First-principles data

We ran GAM on NaO5PZr (C2/c, no. 15) ((001) plane strained biaxially by +3.6%) and found that its calculated band gap Eg is 4.0 eV.
We ran r2SCAN on LiLuO2 (I41/amd, no. 141) ((110) plane strained biaxially by +0.75%) and found that its me* is 0.44 m0.